Hf$_8$B$_5$C$_3$ (I4/mmm, tetragonal)
functional: DFT (PBEsol)
remark: doubtful
energy of mixing from HfC and HfB in the Fm-3m structure: 18.99 meV/atom